crystal & case & functional & remark & result \\
\hline
Hf–O bond cleavage in Hf(OH)$_{2}$F-OHf(OH)$_{3}$ (a cluster model of HfO$_{2}$) by OH⁻ in aqueous solution & extra explicit H2O: 3, etchant: 1 mol/L, reaction type: hydrolysis & ωB97M-V/SMD//B3LYP-D4 & this method missed its lab check; includes the metal's uptake of water; the metal may hold too few waters; forms with a further bridge, which can be much lower, were left out & relative Gibbs energy of the pre-reactive complex (25 °C, separated reactants as zero) -165.3 kJ mol⁻¹; activation free energy ΔG‡ for breaking the Hf-O bond at 25 °C (referenced to infinitely separated reactants) -108.5 kJ mol⁻¹; ΔG$_{PC}$ relative to isolated reactants (T = 25 °C) -113.1 kJ mol⁻¹ \\
the aqueous cleavage of the Si-O bond of Si(CH2Cl)(OH)2-OSiH3 (a cluster model of a low-k film or a silane's monolayer) by HF2⁻ & 3 further explicit waters, etchant at 1 mol/L, associative path & LC-ωPBE-D3(BJ)/SMD//B3LYP-D4 & this method missed its lab check & relative Gibbs energy of the pre-reactive complex (25 °C, separated reactants as zero) 15.2 kJ mol⁻¹; G$_{rel}$ of the Si–F bond-forming, H-transfer transition state TS1 (25 °C, zero at separated reactants) 58.9 kJ mol⁻¹; free energy ΔG of the reaction intermediate referenced to infinitely separated reactants (adduct, 25 °C) 40.3 kJ mol⁻¹; ΔG‡ of the second TS (Si–O scission with H transfer, 25 °C) measured from the separated reactants 61.6 kJ mol⁻¹; ΔG$_{PC}$ relative to isolated reactants (T = 25 °C) 25.7 kJ mol⁻¹ \\
H$_{3}$O⁺-assisted hydrolysis of Ga(OH)$_{2}$(H$_{2}$O)–PH$_{2}$ (a cluster mimicking GaP) at the Ga–P bond in water & extra explicit H2O: 2, etchant: 1 mol/L, reaction type: hydrolysis & PBE0-D3(BJ)/SMD//B3LYP-D4 & this method missed its lab check; includes the metal's uptake of water; the metal may hold too few waters & relative Gibbs energy of the pre-reactive complex (25 °C, separated reactants as zero) -34.0 kJ mol⁻¹; Gibbs energy of the first transition state relative to the separated reactants (3 H transfers, 25 °C) 24.7 kJ/mol; ΔG$_{PC}$ relative to isolated reactants (T = 25 °C) -16.6 kJ mol⁻¹ \\
aqueous cleavage of the B-N bond of B(OH)2-NHB(NH2)2 (a cluster model of boron nitride) by HF with H3O⁺ & 3 additional explicit water molecules, 1 M preassociated etchant, associative pathway & LC-ωPBE-D3(BJ)/SMD//B3LYP-D4 & this method missed its lab check & relative Gibbs energy of the pre-reactive complex (25 °C, separated reactants as zero) -16.4 kJ mol⁻¹; G$_{rel}$ of the B–F bond-forming, H-transfer transition state TS1 (25 °C, zero at separated reactants) 24.0 kJ mol⁻¹; G(first intermediate, adduct) − G(separated reactants) at 25 °C -2.4 kJ mol⁻¹; relative free energy of the second transition structure (H transfer) at 25 °C, with the sum of the isolated reactants set to zero 7.7 kJ mol⁻¹; Gibbs free energy of the second intermediate (adduct) relative to the separated reactants at 25 °C -24.5 kJ mol⁻¹; Gibbs free energy change from the isolated reactants to transition state 3 (boron–nitrogen bond scission) at 25 °C -17.8 kJ mol⁻¹ \\
rupture of the silicon–carbon bond of the low-k organosilicate model compound SiF$_{3}$-CH$_{3}$ by the HF$_{2}$⁻ anion in an aqueous medium & 6 extra explicit H2O, [etchant] = 1 M, associative pathway & ωB97M-V/C-PCM//B3LYP-D4 & this method missed its lab check & relative Gibbs energy of the pre-reactive complex (25 °C, separated reactants as zero) 35.4 kJ mol⁻¹; G(first intermediate, adduct) − G(separated reactants) at 25 °C 18.1 kJ mol⁻¹; ΔG‡ of TS2 (Si–F bond making with H transfer, 25 °C) measured from the separated reactants 40.7 kJ mol⁻¹; Gibbs free energy of the second intermediate (adduct) relative to the separated reactants at 25 °C 30.4 kJ mol⁻¹; Gibbs energy of the third transition state relative to the separated reactants (Si-C breaks and H transfer, 25 °C) 117.2 kJ/mol; ΔG$_{PC}$ relative to isolated reactants (T = 25 °C) -94.8 kJ mol⁻¹ \\
aqueous silicon–hydrogen bond oxidation in the Si(SiH$_{3}$)$_{2}$(OH)–H cluster model of Si with H$_{2}$O$_{2}$ as the oxidizer & stepwise oxidation mechanism, 3 additional explicit waters, etchant concentration 1 mol/L & r2SCAN-D4/SMD//B3LYP-D4 & this method missed its lab check & relative Gibbs energy of the pre-reactive complex (25 °C, separated reactants as zero) 17.5 kJ mol⁻¹; free energy of TS1 with respect to the isolated reactants at 25 °C (Si–O formation with 3 H transfers) 64.4 kJ mol⁻¹; free energy ΔG of the reaction intermediate referenced to infinitely separated reactants (adduct, 25 °C) 35.2 kJ mol⁻¹; Gibbs energy of the second transition state relative to the separated reactants (H-O forms, Si-H breaks, O-O breaks and 2 H transfers, 25 °C) 72.4 kJ/mol; ΔG$_{PC}$ relative to isolated reactants (T = 25 °C) -420.4 kJ mol⁻¹ \\
aqueous Si–N bond cleavage in Si(OH)$_{3}$-NHSiH$_{3}$ (Si3N4 cluster model) by H2O with the assistance of HF & 3 extra explicit H2O, [etchant] = 1 M, associative pathway & ωB97M-V/SMD//B3LYP-D4 & this method missed its lab check & relative Gibbs energy of the pre-reactive complex (25 °C, separated reactants as zero) 26.5 kJ mol⁻¹; ΔG$_{TS1}$ relative to the sum of the isolated reactants (Si–O bond making, T = 25 °C) 49.4 kJ mol⁻¹; free energy ΔG of the reaction intermediate referenced to infinitely separated reactants (adduct, 25 °C) 30.6 kJ mol⁻¹; ΔG$_{PC}$ relative to isolated reactants (T = 25 °C) -24.3 kJ mol⁻¹ \\
Si–O bond cleavage in SiF$_{3}$-OSi(OH)$_{2}$F (a cluster model of SiO$_{2}$) by HF$_{2}$⁻ in aqueous solution & 3 extra explicit H2O, [etchant] = 1 M, associative pathway & LC-ωPBE-D3(BJ)/SMD//B3LYP-D4 & this method missed its lab check & relative Gibbs energy of the pre-reactive complex (25 °C, separated reactants as zero) 3.6 kJ mol⁻¹; G$_{rel}$ of the Si–F bond-forming, H-transfer transition state TS1 (25 °C, zero at separated reactants) 12.2 kJ mol⁻¹; G(first intermediate, adduct) − G(separated reactants) at 25 °C -33.9 kJ mol⁻¹; ΔG‡ of TS2 (Si–F bond making with H transfer, 25 °C) measured from the separated reactants -8.3 kJ mol⁻¹; Gibbs free energy of the second intermediate (adduct) relative to the separated reactants at 25 °C -37.3 kJ mol⁻¹; ΔG(separated reactants → adduct IM3) at 25 °C -43.9 kJ mol⁻¹ \\
NH$_{4}$⁺-assisted Si–O cleavage by aqueous HF$_{2}$⁻ in the Si(OH)$_{3}$-OSi(OH)$_{3}$ model of SiO$_{2}$ & 3 additional explicit water molecules, 1 M preassociated etchant, associative pathway & r2SCAN-D4/SMD//B3LYP-D4 & this method missed its lab check & relative Gibbs energy of the pre-reactive complex (25 °C, separated reactants as zero) -11.8 kJ mol⁻¹; ΔG$_{TS1}$ relative to the sum of the isolated reactants (Si–F bond making, T = 25 °C) 33.2 kJ mol⁻¹; G(first intermediate, adduct) − G(separated reactants) at 25 °C 11.4 kJ mol⁻¹; Gibbs free energy of the second intermediate (adduct) relative to the separated reactants at 25 °C 23.7 kJ mol⁻¹; Gibbs free energy change from the isolated reactants to transition state 3 (silicon–oxygen bond scission) at 25 °C 28.1 kJ mol⁻¹; ΔG$_{PC}$ relative to isolated reactants (T = 25 °C) -7.8 kJ mol⁻¹ \\
aqueous cleavage of the Si-O bond of Si(C2H5)(OH)2-OSiH3 (a cluster model of a low-k film or a silane's monolayer) by water (helped by H3PO4) & 3 extra explicit H2O, [etchant] = 1 M, associative pathway & LC-ωPBE-D3(BJ)/SMD//B3LYP-D4 & this method missed its lab check & relative Gibbs energy of the pre-reactive complex (25 °C, separated reactants as zero) 17.8 kJ mol⁻¹; ΔG$_{TS1}$ relative to the sum of the isolated reactants (Si–O bond making, T = 25 °C) 77.8 kJ mol⁻¹; free energy ΔG of the reaction intermediate referenced to infinitely separated reactants (adduct, 25 °C) 71.6 kJ mol⁻¹; free energy of the second transition state (Si–O bond breaking and 2 hydrogen transfers) with respect to the isolated reactants at 25 °C 96.7 kJ mol⁻¹; ΔG$_{PC}$ relative to isolated reactants (T = 25 °C) 44.3 kJ mol⁻¹ \\
Si etch reaction in which HF(aq) and H$_{3}$O⁺(aq) cleave the Si-Si bond of the model cluster SiH$_{2}$(SiH$_{3}$)-SiH$_{3}$ & extra explicit H2O: 3, etchant: 1 mol/L, preassociated, pathway: direct, no adduct & PBE0-D3(BJ)/SMD//B3LYP-D4 & this method missed its lab check & relative Gibbs energy of the pre-reactive complex (25 °C, separated reactants as zero) 32.3 kJ mol⁻¹; ΔG‡ relative to separated reactants (Si-F forming, Si-Si breaking, 3 H transfers, 25 °C) 140.4 kJ mol⁻¹; ΔG$_{PC}$ relative to isolated reactants (T = 25 °C) -19.6 kJ mol⁻¹ \\
water attack on cluster-modeled SiGe (Si(GeH$_{3}$)$_{2}$(OH)-GeH$_{3}$) with Si-Ge bond rupture in aqueous solution & pure water, 3 explicit water molecules added, via the associative pathway & LC-ωPBE-D3(BJ)/SMD//B3LYP-D4 & this method missed its lab check & relative Gibbs energy of the pre-reactive complex (25 °C, separated reactants as zero) 9.9 kJ mol⁻¹; G(first intermediate, adduct) − G(separated reactants) at 25 °C 89.8 kJ mol⁻¹; relative free energy of the second transition structure (H transfer) at 25 °C, with the sum of the isolated reactants set to zero 100.5 kJ mol⁻¹; Gibbs free energy of the second intermediate (adduct) relative to the separated reactants at 25 °C 96.1 kJ mol⁻¹; ΔG(TS3, Si–Ge cleavage + H transfer) vs. separated reactants at 25 °C 100.5 kJ mol⁻¹; relative Gibbs energy of IM3 at 25 °C (bond broken, new group bound to the center, separated reactants = 0) 85.0 kJ mol⁻¹ \\
the aqueous cleavage of the Si-Ge bond of Si(GeH3)(OH)2-GeH3 (a cluster model of SiGe) by water (helped by H3PO4) & 3 further explicit waters, etchant at 1 mol/L, associative path & LC-ωPBE-D3(BJ)/SMD//B3LYP-D4 & this method missed its lab check & relative Gibbs energy of the pre-reactive complex (25 °C, separated reactants as zero) 23.8 kJ mol⁻¹; ΔG$_{TS1}$ relative to the sum of the isolated reactants (Si–O bond making, T = 25 °C) 74.5 kJ mol⁻¹; G(first intermediate, adduct) − G(separated reactants) at 25 °C 71.3 kJ mol⁻¹; ΔG‡ of the second TS (Si–Ge scission with H transfer, 25 °C) measured from the separated reactants 97.6 kJ mol⁻¹; relative free energy of the bond-cleaved second intermediate bearing a new group on its center (25 °C, sum of isolated reactants set to zero) 82.5 kJ mol⁻¹; G$_{rel}$ of the 3rd TS (2 H transfers, T = 25 °C, separated reactants as reference) 82.7 kJ mol⁻¹ \\
aqueous Ge-H hydrolysis of the SiGe model cluster Ge(SiH$_{3}$)(OH)$_{2}$-H by H2O & pure water, 3 explicit water molecules added, via the associative pathway & PBE0-D3(BJ)/SMD//B3LYP-D4 & this method missed its lab check & relative Gibbs energy of the pre-reactive complex (25 °C, separated reactants as zero) 6.8 kJ mol⁻¹; free energy ΔG of the reaction intermediate referenced to infinitely separated reactants (adduct, 25 °C) 91.0 kJ mol⁻¹; free energy of the Ge–H cleavage/H-transfer transition state TS2 at 25 °C relative to the reactants at infinite separation 127.4 kJ mol⁻¹; ΔG$_{PC}$ relative to isolated reactants (T = 25 °C) -4.7 kJ mol⁻¹ \\
HF-induced Si–N bond breaking in water at the SiH-NH vertex of a Si$_{4}$(NH)$_{6}$ cage that represents silicon nitride and carries H at its remaining vertices & 3 extra explicit H2O, [etchant] = 1 M, associative pathway & r2SCAN-D4/SMD//B3LYP-D4 & this method missed its lab check & relative Gibbs energy of the pre-reactive complex (25 °C, separated reactants as zero) 5.5 kJ mol⁻¹; ΔG$_{TS1}$ relative to the sum of the isolated reactants (Si–F bond making, T = 25 °C) 18.3 kJ mol⁻¹; free energy ΔG of the reaction intermediate referenced to infinitely separated reactants (adduct, 25 °C) -53.3 kJ mol⁻¹; ΔG$_{PC}$ relative to isolated reactants (T = 25 °C) -123.6 kJ mol⁻¹ \\
Si–O bond cleavage in Si(OH)$_{3}$-OSiF$_{3}$ (a cluster model of SiO$_{2}$) by HF$_{2}$⁻ in aqueous solution & 3 extra explicit H2O, [etchant] = 1 M, associative pathway & LC-ωPBE-D3(BJ)/SMD//B3LYP-D4 & this method missed its lab check & relative Gibbs energy of the pre-reactive complex (25 °C, separated reactants as zero) 7.6 kJ mol⁻¹; ΔG$_{TS1}$ relative to the sum of the isolated reactants (Si–F bond making, T = 25 °C) 35.1 kJ mol⁻¹; free energy ΔG of the reaction intermediate referenced to infinitely separated reactants (adduct, 25 °C) 8.6 kJ mol⁻¹; ΔG‡ of the second TS (Si–O scission with H transfer, 25 °C) measured from the separated reactants 37.0 kJ mol⁻¹; ΔG$_{PC}$ relative to isolated reactants (T = 25 °C) 9.9 kJ mol⁻¹ \\